Simulation summary

With r²SCAN, we obtain for Gd2V2O2Se3 [#156] a cell volume per atom of 18.3 A^3/atom. With r²SCAN, we obtain for CsNa4LiLu10O18 [C2/m] a cell volume per atom of 15.2 A^3/atom. Calculations on CsAgZrTe2S [#63] with r2SCAN+rVV10 yield a cell volume per atom of 30.2 A^3/atom. Calculations on Sc4Zr8N15 [#12] with r²SCAN yield a cell volume per atom of 13.1 A^3/atom. Calculations on FeO(NO3) [Pna21] with r2SCAN+U+rVV10 yield a cell volume per atom of 13.2 A^3/atom. Calculations on GaTi2VO8 [#64] with r2SCAN+rVV10 yield a cell volume per atom of 10.2 A^3/atom. Calculations on KLaIn2Pb2 [#139] with r2SCAN+rVV10 yield a cell volume per atom of 29.5 A^3/atom. With r²SCAN, we obtain for NdTmO2Te [#107] a cell volume per atom of 19.7 A^3/atom.